Relaxed structures from a DFT study of these cases:
- (1-ethyl-1,4-cyclohexadiene)(ethylbenzene)ruthenium adsorbed on bare Co(0001)
- the reaction Ru(PhEt)(Et-chd) → Ru(Et-chd)* + PhEt* (Ru(PhEt)(Et-chd) = (1-ethyl-1,4-cyclohexadiene)(ethylbenzene)ruthenium) on bare Co(0001)
- the reaction Ru(PhEt)(Et-chd) → Ru(PhEt)* + Et-chd* (Ru(PhEt)(Et-chd) = (1-ethyl-1,4-cyclohexadiene)(ethylbenzene)ruthenium) on bare Co(0001)

They can include metastable forms and reference structures, such as a clean host or a free molecule. Learned potentials proposed many of the starting structures, and made any amorphous part.

A slab (C16Co112H22Ru, net moment 200.3 μB), relaxed in r2SCAN+rVV10 with the first 56 atoms held:
151
Lattice="13.0347 0 0 -6.5174 11.2884 0 0 0 27.5" pbc="T T F"
Co 3.724 0.538 6
Co 10.242 0.538 6
Co -0.466 1.344 6
Co 6.052 1.344 6
Co 1.862 2.15 6
Co 8.38 2.15 6
Co 4.19 2.956 6
Co 10.707 2.956 6
Co 0 3.763 6
Co 6.517 3.763 6
Co 2.328 4.569 6
Co 8.845 4.569 6
Co -1.862 5.375 6
Co 4.655 5.375 6
Co 0.466 6.182 6
Co 6.983 6.182 6
Co -3.724 6.988 6
Co 2.793 6.988 6
Co -1.397 7.794 6
Co 5.121 7.794 6
Co 0.931 8.601 6
Co 7.448 8.601 6
Co -3.259 9.407 6
Co 3.259 9.407 6
Co -0.931 10.213 6
Co 5.586 10.213 6
Co -5.121 11.02 6
Co 1.397 11.02 6
Co 5.121 0.269 8.001
Co 11.638 0.269 8.001
Co 0.931 1.075 8.001
Co 7.448 1.075 8.001
Co 3.259 1.881 8.001
Co 9.776 1.881 8.001
Co -0.931 2.688 8.001
Co 5.586 2.688 8.001
Co 1.397 3.494 8.001
Co 7.914 3.494 8.001
Co 3.724 4.3 8.001
Co 10.242 4.3 8.001
Co -0.466 5.107 8.001
Co 6.052 5.107 8.001
Co 1.862 5.913 8.001
Co 8.38 5.913 8.001
Co -2.328 6.719 8.001
Co 4.19 6.719 8.001
Co 0 7.526 8.001
Co 6.517 7.526 8.001
Co -4.19 8.332 8.001
Co 2.328 8.332 8.001
Co -1.862 9.138 8.001
Co 4.655 9.138 8.001
Co 0.466 9.945 8.001
Co 6.983 9.945 8.001
Co -3.724 10.751 8.001
Co 2.793 10.751 8.001
Co 3.713 0.527 10.075
Co 10.237 0.537 10.063
Co -0.472 1.344 10.057
Co 6.049 1.344 10.06
Co 8.377 2.149 10.063
Co 1.858 2.154 10.059
Co 4.188 2.955 10.058
Co 10.703 2.956 10.065
Co -0.004 3.763 10.065
Co 6.514 3.76 10.064
Co 2.325 4.569 10.064
Co 8.843 4.566 10.057
Co -1.866 5.371 10.06
Co 4.651 5.373 10.063
Co 0.463 6.178 10.063
Co 6.977 6.176 10.06
Co -3.732 6.997 10.073
Co 2.789 6.987 10.064
Co -1.399 7.79 10.051
Co 5.115 7.793 10.059
Co 0.931 8.598 10.06
Co 7.453 8.592 10.077
Co -3.275 9.407 10.104
Co 3.254 9.407 10.064
Co -0.933 10.215 10.051
Co 5.584 10.212 10.054
Co -5.114 11.022 10.074
Co 1.396 11.02 10.059
Co 5.129 0.272 11.978
Co 11.629 0.272 11.984
Co 0.915 1.097 11.973
Co 7.453 1.077 11.985
Co 3.259 1.893 11.977
Co 9.774 1.883 11.991
Co -0.939 2.693 11.99
Co 5.583 2.685 11.988
Co 1.393 3.499 11.989
Co 7.91 3.489 11.989
Co 3.721 4.301 11.989
Co 10.237 4.302 11.992
Co -0.466 5.105 11.994
Co 6.047 5.1 11.988
Co 1.86 5.911 11.992
Co 8.376 5.897 11.975
Co -2.319 6.708 11.974
Co 4.18 6.714 11.988
Co 0.007 7.518 11.982
Co 6.496 7.512 11.979
Co 2.325 8.33 11.992
Co -1.824 9.13 11.96
Co 4.646 9.136 11.984
Co 0.476 9.944 11.975
Co 6.966 9.947 11.963
Co 2.791 10.751 11.991
Co -4.196 8.318 12.07
Co -3.734 10.76 12.068
H -3.643 8.119 13.889
H -3.277 10.738 13.9
C -4.342 8.822 14.397
C -4.149 10.247 14.393
H 5.522 0.307 14.541
H 6.503 8.561 14.613
H -6.198 11.062 14.597
H -0.701 9.06 14.657
H 7.72 1.277 15.099
C 7.458 8.313 15.114
C -5.209 11.068 15.092
H 1.627 0.823 15.163
H 7.504 7.227 15.206
H 1.29 10.807 15.168
C 5.837 0.328 15.596
C 7.363 0.398 15.641
C -1.126 9.125 15.657
H -1.431 6.982 15.809
H 5.397 1.228 16.034
Ru -3.257 9.407 16.149
C -1.545 7.935 16.312
C -1.217 10.402 16.289
C 7.668 8.993 16.45
C -5.179 10.396 16.456
H 7.727 0.453 16.67
H -0.557 1.08 16.815
H 7.406 8.479 17.37
C -2.171 8.017 17.565
C -1.839 10.472 17.55
C 12.682 0.468 17.696
H 1.781 0.791 17.694
H 5.453 10.928 17.697
C -5.431 11.233 17.677
H 4.549 0.144 18.034
H -2.544 7.127 18.055
C -2.372 9.298 18.153
H -0.537 1.081 18.58
H -5.237 10.639 18.576
H -2.906 9.377 19.092

A slab (C16Co112H22Ru, net moment 200.6 μB), relaxed in r2SCAN+rVV10 with the first 56 atoms held:
151
Lattice="13.0347 0 0 -6.5174 11.2884 0 0 0 27.5" pbc="T T F"
Co 3.724 0.538 6
Co 10.242 0.538 6
Co -0.466 1.344 6
Co 6.052 1.344 6
Co 1.862 2.15 6
Co 8.38 2.15 6
Co 4.19 2.956 6
Co 10.707 2.956 6
Co 0 3.763 6
Co 6.517 3.763 6
Co 2.328 4.569 6
Co 8.845 4.569 6
Co -1.862 5.375 6
Co 4.655 5.375 6
Co 0.466 6.182 6
Co 6.983 6.182 6
Co -3.724 6.988 6
Co 2.793 6.988 6
Co -1.397 7.794 6
Co 5.121 7.794 6
Co 0.931 8.601 6
Co 7.448 8.601 6
Co -3.259 9.407 6
Co 3.259 9.407 6
Co -0.931 10.213 6
Co 5.586 10.213 6
Co -5.121 11.02 6
Co 1.397 11.02 6
Co 5.121 0.269 8.001
Co 11.638 0.269 8.001
Co 0.931 1.075 8.001
Co 7.448 1.075 8.001
Co 3.259 1.881 8.001
Co 9.776 1.881 8.001
Co -0.931 2.688 8.001
Co 5.586 2.688 8.001
Co 1.397 3.494 8.001
Co 7.914 3.494 8.001
Co 3.724 4.3 8.001
Co 10.242 4.3 8.001
Co -0.466 5.107 8.001
Co 6.052 5.107 8.001
Co 1.862 5.913 8.001
Co 8.38 5.913 8.001
Co -2.328 6.719 8.001
Co 4.19 6.719 8.001
Co 0 7.526 8.001
Co 6.517 7.526 8.001
Co -4.19 8.332 8.001
Co 2.328 8.332 8.001
Co -1.862 9.138 8.001
Co 4.655 9.138 8.001
Co 0.466 9.945 8.001
Co 6.983 9.945 8.001
Co -3.724 10.751 8.001
Co 2.793 10.751 8.001
Co -1.868 5.376 10.043
Co 4.657 5.373 10.048
Co 0.471 6.179 10.041
Co -1.397 7.792 10.046
Co 0.937 8.606 10.044
Co 3.725 0.528 10.056
Co 10.238 0.543 10.058
Co -0.464 1.348 10.054
Co 6.053 1.341 10.063
Co 1.867 2.144 10.062
Co 8.376 2.158 10.06
Co 4.192 2.945 10.054
Co 10.702 2.959 10.056
Co 0 3.756 10.052
Co 6.516 3.767 10.053
Co 2.327 4.562 10.053
Co 8.832 4.59 10.071
Co 6.988 6.205 10.127
Co -3.736 6.991 10.116
Co 2.804 6.985 10.054
Co 5.13 7.794 10.12
Co 7.448 8.578 10.13
Co -3.277 9.39 10.068
Co 3.268 9.409 10.054
Co -0.934 10.212 10.053
Co 5.588 10.211 10.054
Co -5.128 11.012 10.05
Co 1.396 11.024 10.056
Co 0.023 7.528 11.943
Co -1.858 9.148 11.95
Co 5.12 0.268 11.988
Co 11.637 0.306 11.964
Co 0.933 1.085 11.98
Co 7.447 1.078 11.989
Co 3.259 1.87 11.992
Co 9.769 1.889 11.99
Co -0.931 2.692 11.987
Co 5.588 2.675 11.982
Co 1.397 3.488 11.986
Co 7.92 3.498 11.985
Co 3.711 4.26 11.961
Co 10.231 4.289 11.964
Co -0.457 5.087 11.951
Co 6.063 5.08 11.969
Co 1.855 5.901 11.968
Co 4.175 6.65 12.015
Co -2.305 6.7 11.968
Co 2.332 8.33 11.954
Co 4.655 9.204 12.022
Co 0.474 9.953 11.978
Co 7 9.964 11.98
Co -3.726 10.757 11.967
Co 2.787 10.766 11.973
Co 8.379 5.919 12.133
Co -4.181 8.327 12.15
Co 6.495 7.53 12.251
H -1.561 6.598 13.765
H 4.151 6.718 13.821
C 5.244 7.038 13.813
C 5.462 8.458 13.819
H 4.512 9.089 13.815
H -2.406 9.032 13.954
Ru 8.145 7.368 14.63
C -2.783 8.228 14.6
H 6.056 5.182 14.653
C 6.129 6.268 14.702
C -2.033 6.93 14.712
C 6.54 8.914 14.708
H 6.796 9.97 14.677
H 9.906 4.952 14.825
H -3.998 10.568 14.956
C -3.096 5.978 15.171
H -1.178 6.995 15.409
C -3.487 8.655 15.742
H -1.661 10.725 15.794
C -3.741 10.124 15.927
C 6.4 6.843 15.982
C 6.661 8.228 15.969
C 9.253 6.399 16.304
C -2.502 10.831 16.483
H 3.821 0.608 16.614
H -4.59 10.297 16.596
H 8.667 5.689 16.872
C -3.37 7.717 16.929
H 6.944 8.75 16.875
H 6.751 5.024 17.041
H 5.179 5.727 17.234
C 6.246 5.982 17.207
H -2.356 7.693 17.362
H -2.206 10.418 17.449
H -4.054 8.02 17.722
C 6.63 6.578 18.553
H 7.702 6.746 18.645
H 6.122 7.529 18.723
H 6.334 5.901 19.355

A slab (C16Co112H22Ru, net moment 200.5 μB), relaxed in r2SCAN+rVV10 with the first 56 atoms held:
151
Lattice="13.0347 0 0 -6.5174 11.2884 0 0 0 27.5" pbc="T T F"
Co 3.724 0.538 6
Co 10.242 0.538 6
Co -0.466 1.344 6
Co 6.052 1.344 6
Co 1.862 2.15 6
Co 8.38 2.15 6
Co 4.19 2.956 6
Co 10.707 2.956 6
Co 0 3.763 6
Co 6.517 3.763 6
Co 2.328 4.569 6
Co 8.845 4.569 6
Co -1.862 5.375 6
Co 4.655 5.375 6
Co 0.466 6.182 6
Co 6.983 6.182 6
Co -3.724 6.988 6
Co 2.793 6.988 6
Co -1.397 7.794 6
Co 5.121 7.794 6
Co 0.931 8.601 6
Co 7.448 8.601 6
Co -3.259 9.407 6
Co 3.259 9.407 6
Co -0.931 10.213 6
Co 5.586 10.213 6
Co -5.121 11.02 6
Co 1.397 11.02 6
Co 5.121 0.269 8.001
Co 11.638 0.269 8.001
Co 0.931 1.075 8.001
Co 7.448 1.075 8.001
Co 3.259 1.881 8.001
Co 9.776 1.881 8.001
Co -0.931 2.688 8.001
Co 5.586 2.688 8.001
Co 1.397 3.494 8.001
Co 7.914 3.494 8.001
Co 3.724 4.3 8.001
Co 10.242 4.3 8.001
Co -0.466 5.107 8.001
Co 6.052 5.107 8.001
Co 1.862 5.913 8.001
Co 8.38 5.913 8.001
Co -2.328 6.719 8.001
Co 4.19 6.719 8.001
Co 0 7.526 8.001
Co 6.517 7.526 8.001
Co -4.19 8.332 8.001
Co 2.328 8.332 8.001
Co -1.862 9.138 8.001
Co 4.655 9.138 8.001
Co 0.466 9.945 8.001
Co 6.983 9.945 8.001
Co -3.724 10.751 8.001
Co 2.793 10.751 8.001
Co 3.717 0.525 10.041
Co 6.056 1.343 10.049
Co 1.852 2.145 10.049
Co 4.191 2.954 10.043
Co 2.323 4.568 10.049
Co -0.933 10.208 10.049
Co 10.237 0.536 10.056
Co -0.471 1.346 10.053
Co 8.38 2.147 10.056
Co 10.7 2.958 10.061
Co -0.007 3.766 10.058
Co 6.518 3.771 10.054
Co 8.84 4.579 10.058
Co -1.867 5.376 10.059
Co 4.655 5.375 10.07
Co 0.46 6.181 10.058
Co 6.974 6.199 10.092
Co -3.735 7 10.077
Co 2.795 6.989 10.053
Co -1.398 7.789 10.053
Co 5.129 7.788 10.094
Co 0.927 8.6 10.054
Co -3.276 9.389 10.073
Co 3.266 9.405 10.058
Co 5.598 10.205 10.079
Co -5.134 11.002 10.086
Co 1.396 11.017 10.062
Co 7.44 8.597 10.16
Co 5.137 0.268 11.949
Co 3.264 1.891 11.94
Co 11.618 0.282 11.966
Co 0.914 1.09 11.976
Co 7.45 1.075 11.988
Co 9.777 1.883 11.992
Co -0.942 2.696 11.981
Co 5.589 2.678 11.969
Co 1.389 3.497 11.974
Co 7.935 3.473 11.969
Co 3.708 4.284 11.959
Co 10.241 4.307 11.986
Co -0.471 5.104 11.987
Co 6.074 5.066 12.01
Co 1.846 5.908 11.971
Co 8.421 5.924 11.988
Co -2.32 6.721 11.982
Co 4.137 6.722 12.012
Co 0.002 7.521 11.986
Co 2.299 8.348 11.967
Co -1.844 9.125 11.963
Co 4.651 9.179 11.994
Co 0.464 9.952 11.985
Co -3.697 10.752 11.964
Co 2.789 10.755 11.985
Co -4.186 8.348 12.12
Co 6.982 9.949 12.146
Co 6.474 7.49 12.178
H 3.286 0.087 13.72
H 6.05 5.112 13.834
C 6.317 6.217 13.801
H 4.171 6.597 13.817
C 5.188 7.113 13.797
H 0.734 0.593 13.921
C -5.27 11.127 14.54
Ru 7.455 8.885 14.621
H 4.531 9.024 14.65
H 8.321 6.006 14.673
C 7.412 6.605 14.707
C 5.321 8.278 14.686
C -3.769 11.136 14.663
H -2.594 9.206 14.805
H 5.127 11.249 14.917
C -3.474 9.744 15.136
H 3.11 0.63 15.353
H -0.349 2.082 15.696
C -5.989 10.748 15.697
C 5.65 11.271 15.882
C 7.03 7.124 15.984
C 5.96 8.041 15.956
C -4.181 9.377 16.277
C 12.18 1.422 16.404
H 11.161 1.791 16.535
H 5.081 10.638 16.57
H -3.86 8.524 16.859
H 5.641 8.55 16.857
C -5.112 10.407 16.887
H 8.773 6.532 17.06
C 7.691 6.574 17.218
H 7.379 5.523 17.255
H -4.582 11.28 17.303
H -0.341 1.495 17.366
H -5.715 9.981 17.69
C 7.356 7.221 18.554
H 7.738 8.237 18.632
H 6.278 7.251 18.72
H 7.797 6.642 19.366

A slab (C16Co112H22Ru, net moment 200.1 μB), relaxed in r2SCAN+rVV10 with the first 56 atoms held:
151
Lattice="13.0347 0 0 -6.5174 11.2884 0 0 0 27.5" pbc="T T F"
Co 3.724 0.538 6
Co 10.242 0.538 6
Co -0.466 1.344 6
Co 6.052 1.344 6
Co 1.862 2.15 6
Co 8.38 2.15 6
Co 4.19 2.956 6
Co 10.707 2.956 6
Co 0 3.763 6
Co 6.517 3.763 6
Co 2.328 4.569 6
Co 8.845 4.569 6
Co -1.862 5.375 6
Co 4.655 5.375 6
Co 0.466 6.182 6
Co 6.983 6.182 6
Co -3.724 6.988 6
Co 2.793 6.988 6
Co -1.397 7.794 6
Co 5.121 7.794 6
Co 0.931 8.601 6
Co 7.448 8.601 6
Co -3.259 9.407 6
Co 3.259 9.407 6
Co -0.931 10.213 6
Co 5.586 10.213 6
Co -5.121 11.02 6
Co 1.397 11.02 6
Co 5.121 0.269 8.001
Co 11.638 0.269 8.001
Co 0.931 1.075 8.001
Co 7.448 1.075 8.001
Co 3.259 1.881 8.001
Co 9.776 1.881 8.001
Co -0.931 2.688 8.001
Co 5.586 2.688 8.001
Co 1.397 3.494 8.001
Co 7.914 3.494 8.001
Co 3.724 4.3 8.001
Co 10.242 4.3 8.001
Co -0.466 5.107 8.001
Co 6.052 5.107 8.001
Co 1.862 5.913 8.001
Co 8.38 5.913 8.001
Co -2.328 6.719 8.001
Co 4.19 6.719 8.001
Co 0 7.526 8.001
Co 6.517 7.526 8.001
Co -4.19 8.332 8.001
Co 2.328 8.332 8.001
Co -1.862 9.138 8.001
Co 4.655 9.138 8.001
Co 0.466 9.945 8.001
Co 6.983 9.945 8.001
Co -3.724 10.751 8.001
Co 2.793 10.751 8.001
Co 1.868 2.148 10.045
Co -5.122 11.013 10.05
Co 1.391 11.011 10.049
Co 3.724 0.536 10.061
Co 10.237 0.548 10.091
Co 6.05 1.344 10.05
Co -0.474 1.35 10.078
Co 8.398 2.145 10.079
Co 4.19 2.959 10.06
Co -0.014 3.75 10.068
Co 6.521 3.763 10.051
Co 2.327 4.572 10.053
Co 8.856 4.568 10.077
Co -1.875 5.368 10.078
Co 4.652 5.377 10.059
Co 0.46 6.177 10.057
Co 6.977 6.185 10.052
Co -3.73 6.996 10.053
Co 2.791 6.986 10.062
Co -1.395 7.797 10.052
Co 5.117 7.794 10.062
Co 0.93 8.597 10.064
Co 7.442 8.602 10.063
Co -3.259 9.407 10.061
Co 3.259 9.401 10.051
Co -0.934 10.213 10.061
Co 5.58 10.221 10.062
Co 10.697 2.96 10.152
Co 0.972 1.059 11.949
Co 5.117 0.267 11.986
Co 11.642 0.259 12.01
Co 7.431 1.054 11.96
Co 3.267 1.881 11.985
Co 5.578 2.685 11.973
Co 1.422 3.493 11.955
Co 7.893 3.493 11.967
Co 3.729 4.303 11.988
Co -0.457 5.114 11.973
Co 6.042 5.115 11.971
Co 1.864 5.911 11.986
Co 8.361 5.939 11.966
Co 4.186 6.719 11.989
Co -2.333 6.76 11.964
Co -0.003 7.527 11.986
Co 6.508 7.534 11.988
Co -4.195 8.343 11.988
Co 2.323 8.319 11.988
Co -1.864 9.146 11.988
Co 4.65 9.136 11.984
Co 0.454 9.936 11.987
Co 6.981 9.944 11.985
Co -3.718 10.747 11.987
Co 2.767 10.71 11.962
Co 9.758 1.846 12.115
Co -0.898 2.676 12.064
Co 10.227 4.366 12.093
C 11.192 1.647 13.996
H 7.251 3.328 14.019
H 11.559 0.623 14.145
C -0.885 2.723 14.206
C 9.799 1.892 14.387
H 0.169 2.52 14.354
C -1.406 4.063 14.365
C 10.216 4.317 14.449
H -0.713 4.894 14.473
H 9.158 1.043 14.594
C 9.304 3.228 14.636
H 9.898 5.325 14.681
H 7.682 5.592 14.926
C 7.854 3.429 14.952
H 7.525 2.585 15.566
C 7.497 4.752 15.602
H 6.434 4.772 15.848
Ru 10.916 2.841 16.071
H 8.069 4.908 16.519
H -1.264 5.923 16.927
H 11.103 0.34 17.33
H 0.156 3.908 17.325
H -2.983 5.905 17.303
C 11.123 1.383 17.627
C -0.744 3.386 17.639
H 8.959 1.618 17.677
C -1.998 5.6 17.673
H 0.231 1.473 17.844
C 9.919 2.101 17.825
C -1.948 4.106 17.82
C -0.655 1.987 18.218
H 9.065 3.947 18.547
C 10.004 3.393 18.609
H -1.77 7.385 18.894
C -1.722 6.301 19.006
H -0.616 1.958 19.32
H -0.732 6.039 19.383
H 10.24 3.261 19.678
H -2.456 6.009 19.761

A slab (C16Co112H22Ru, net moment 200 μB), relaxed in r2SCAN+rVV10 with the first 56 atoms held:
151
Lattice="13.0347 0 0 -6.5174 11.2884 0 0 0 27.5" pbc="T T F"
Co 3.724 0.538 6
Co 10.242 0.538 6
Co -0.466 1.344 6
Co 6.052 1.344 6
Co 1.862 2.15 6
Co 8.38 2.15 6
Co 4.19 2.956 6
Co 10.707 2.956 6
Co 0 3.763 6
Co 6.517 3.763 6
Co 2.328 4.569 6
Co 8.845 4.569 6
Co -1.862 5.375 6
Co 4.655 5.375 6
Co 0.466 6.182 6
Co 6.983 6.182 6
Co -3.724 6.988 6
Co 2.793 6.988 6
Co -1.397 7.794 6
Co 5.121 7.794 6
Co 0.931 8.601 6
Co 7.448 8.601 6
Co -3.259 9.407 6
Co 3.259 9.407 6
Co -0.931 10.213 6
Co 5.586 10.213 6
Co -5.121 11.02 6
Co 1.397 11.02 6
Co 5.121 0.269 8.001
Co 11.638 0.269 8.001
Co 0.931 1.075 8.001
Co 7.448 1.075 8.001
Co 3.259 1.881 8.001
Co 9.776 1.881 8.001
Co -0.931 2.688 8.001
Co 5.586 2.688 8.001
Co 1.397 3.494 8.001
Co 7.914 3.494 8.001
Co 3.724 4.3 8.001
Co 10.242 4.3 8.001
Co -0.466 5.107 8.001
Co 6.052 5.107 8.001
Co 1.862 5.913 8.001
Co 8.38 5.913 8.001
Co -2.328 6.719 8.001
Co 4.19 6.719 8.001
Co 0 7.526 8.001
Co 6.517 7.526 8.001
Co -4.19 8.332 8.001
Co 2.328 8.332 8.001
Co -1.862 9.138 8.001
Co 4.655 9.138 8.001
Co 0.466 9.945 8.001
Co 6.983 9.945 8.001
Co -3.724 10.751 8.001
Co 2.793 10.751 8.001
Co -0.46 1.343 10.05
Co 4.658 5.377 10.049
Co 7.442 8.591 10.05
Co 5.584 10.213 10.049
Co 1.4 11.018 10.046
Co 10.241 0.539 10.059
Co 6.038 1.334 10.068
Co 1.879 2.149 10.08
Co 8.379 2.153 10.052
Co 4.175 2.946 10.084
Co 10.706 2.957 10.06
Co -0.004 3.764 10.052
Co 6.511 3.757 10.058
Co 2.321 4.579 10.051
Co 8.843 4.565 10.062
Co -1.865 5.374 10.062
Co 0.458 6.183 10.062
Co 6.982 6.178 10.064
Co -3.724 6.98 10.05
Co 2.791 6.989 10.062
Co -1.404 7.8 10.061
Co 5.117 7.794 10.06
Co 0.929 8.595 10.051
Co -3.266 9.418 10.088
Co 3.257 9.406 10.061
Co -0.941 10.221 10.073
Co -5.104 11.013 10.079
Co 3.708 0.541 10.16
Co 11.631 0.266 11.968
Co 0.92 1.078 11.963
Co 7.474 1.075 11.955
Co 9.78 1.883 11.987
Co -0.937 2.694 11.972
Co 5.593 2.698 11.98
Co 1.385 3.522 11.965
Co 7.914 3.49 11.985
Co 3.717 4.348 11.959
Co 10.239 4.298 11.989
Co -0.473 5.114 11.988
Co 6.048 5.108 11.985
Co 1.855 5.926 11.988
Co 8.373 5.897 11.988
Co -2.332 6.714 11.983
Co 4.187 6.729 11.988
Co -0.002 7.526 11.985
Co 6.505 7.516 11.988
Co -4.217 8.284 11.959
Co 2.331 8.331 11.988
Co -1.858 9.126 11.999
Co 4.649 9.137 11.985
Co 0.498 9.931 11.953
Co 6.962 9.924 11.962
Co 2.799 10.751 11.985
Co 5.148 0.26 12.052
Co 3.249 1.944 12.135
Co -3.754 10.693 12.129
H 0.229 1.335 14.044
C -2.398 10.506 14.054
C 5.05 0.326 14.2
C 4.487 1.663 14.181
H -2.007 9.495 14.204
H 6.112 0.163 14.336
H 5.153 2.513 14.323
C 3.065 1.865 14.369
C -3.813 10.715 14.353
H 2.725 2.862 14.621
H -4.411 9.844 14.588
C 2.195 0.745 14.66
H 6.438 10.286 14.824
C 0.752 0.999 14.971
C 6.503 11.109 15.543
H 0.696 1.866 15.636
H 11.996 0.118 15.773
Ru 3.829 0.475 16.041
H -6.064 10.738 16.457
H 3.691 3.673 16.874
H 2.052 3.131 17.216
H 5.653 2.19 17.305
H -1.762 9.442 17.314
C 4.951 1.415 17.601
C 3.075 3.141 17.607
H -4.193 9.996 17.627
C -2.066 10.442 17.605
C 3.576 1.733 17.762
C -3.435 10.756 17.781
H -0.055 11.184 17.845
C 5.456 0.118 18.201
C 2.75 0.729 18.546
H 1.687 0.968 18.452
H 2.729 4.912 18.821
C 3.098 3.892 18.94
H 5.484 0.111 19.304
H 4.114 3.941 19.337
H 2.986 0.686 19.623
H 2.472 3.393 19.682

A slab (C16Co112H22Ru, net moment 200.2 μB), relaxed in r2SCAN+rVV10 with the first 56 atoms held:
151
Lattice="13.0347 0 0 -6.5174 11.2884 0 0 0 27.5" pbc="T T F"
Co 3.724 0.538 6
Co 10.242 0.538 6
Co -0.466 1.344 6
Co 6.052 1.344 6
Co 1.862 2.15 6
Co 8.38 2.15 6
Co 4.19 2.956 6
Co 10.707 2.956 6
Co 0 3.763 6
Co 6.517 3.763 6
Co 2.328 4.569 6
Co 8.845 4.569 6
Co -1.862 5.375 6
Co 4.655 5.375 6
Co 0.466 6.182 6
Co 6.983 6.182 6
Co -3.724 6.988 6
Co 2.793 6.988 6
Co -1.397 7.794 6
Co 5.121 7.794 6
Co 0.931 8.601 6
Co 7.448 8.601 6
Co -3.259 9.407 6
Co 3.259 9.407 6
Co -0.931 10.213 6
Co 5.586 10.213 6
Co -5.121 11.02 6
Co 1.397 11.02 6
Co 5.121 0.269 8.001
Co 11.638 0.269 8.001
Co 0.931 1.075 8.001
Co 7.448 1.075 8.001
Co 3.259 1.881 8.001
Co 9.776 1.881 8.001
Co -0.931 2.688 8.001
Co 5.586 2.688 8.001
Co 1.397 3.494 8.001
Co 7.914 3.494 8.001
Co 3.724 4.3 8.001
Co 10.242 4.3 8.001
Co -0.466 5.107 8.001
Co 6.052 5.107 8.001
Co 1.862 5.913 8.001
Co 8.38 5.913 8.001
Co -2.328 6.719 8.001
Co 4.19 6.719 8.001
Co 0 7.526 8.001
Co 6.517 7.526 8.001
Co -4.19 8.332 8.001
Co 2.328 8.332 8.001
Co -1.862 9.138 8.001
Co 4.655 9.138 8.001
Co 0.466 9.945 8.001
Co 6.983 9.945 8.001
Co -3.724 10.751 8.001
Co 2.793 10.751 8.001
Co 5.112 7.788 10.049
Co -0.927 10.213 10.048
Co 3.709 0.524 10.071
Co 10.241 0.536 10.058
Co -0.468 1.346 10.06
Co 6.051 1.344 10.055
Co 1.855 2.149 10.058
Co 8.377 2.15 10.063
Co 4.187 2.953 10.058
Co 10.699 2.958 10.06
Co -0.007 3.768 10.056
Co 6.515 3.758 10.063
Co 2.328 4.572 10.055
Co 8.841 4.568 10.061
Co -1.869 5.376 10.062
Co 4.652 5.372 10.063
Co 0.463 6.181 10.061
Co 6.982 6.174 10.051
Co -3.732 6.997 10.067
Co 2.787 6.988 10.062
Co -1.398 7.789 10.052
Co 0.93 8.6 10.064
Co 7.443 8.606 10.094
Co -3.267 9.412 10.09
Co 3.254 9.409 10.057
Co 5.601 10.209 10.073
Co -5.128 11.012 10.12
Co 1.397 11.021 10.065
Co 5.135 0.271 11.961
Co 11.632 0.27 11.971
Co 0.916 1.119 11.999
Co 7.453 1.076 11.99
Co 3.263 1.892 11.972
Co 9.772 1.884 11.988
Co -0.947 2.707 11.974
Co 5.586 2.683 11.989
Co 1.395 3.52 11.966
Co 7.911 3.49 11.99
Co 3.722 4.302 11.988
Co 10.233 4.309 11.99
Co -0.471 5.114 11.987
Co 6.046 5.092 11.987
Co 1.858 5.917 11.989
Co 8.376 5.908 11.983
Co -2.331 6.72 11.985
Co 4.176 6.711 11.986
Co 0.004 7.522 11.988
Co 6.485 7.479 11.957
Co -4.192 8.326 12.033
Co 2.323 8.33 11.99
Co -1.821 9.126 11.957
Co 4.639 9.128 11.965
Co 0.474 9.947 11.988
Co 2.795 10.751 11.992
Co 6.96 9.917 12.095
Co -3.717 10.757 12.07
H -4.335 8.572 14.033
C -4.723 9.607 13.951
C 6.921 9.809 14.321
C -3.787 10.679 14.311
H -0.234 2.702 14.443
H 6.261 8.957 14.432
H -2.724 10.47 14.365
C 2.246 0.705 14.633
H 2.963 1.505 14.78
C 6.492 11.103 14.787
C 0.86 0.933 14.857
H 2.031 3.563 14.961
H 5.446 11.244 15.04
C 0.32 2.267 15.293
C 1.357 3.268 15.771
H -0.431 2.087 16.068
H 0.867 4.174 16.127
Ru -4.957 10.509 16.158
H -1.614 10.378 16.472
H 1.957 2.858 16.588
H 4.495 0.73 16.964
H -3.153 8.489 16.97
C -1.992 10.978 17.306
C -3.809 9.2 17.466
C -3.374 10.523 17.678
H 7.671 7.756 17.842
H 5.972 9.585 17.771
C 7.026 9.812 17.889
H 0.224 0.669 18.138
C -5.574 11.145 18.097
C -5.023 8.715 18.233
H -0.033 11.211 18.219
C -1.03 10.864 18.492
H 2.625 1.102 18.615
C 2.33 0.052 18.666
H -0.952 9.828 18.826
H 5.142 0.175 19.337
H -4.846 8.59 19.315
H -4.076 11.015 19.714
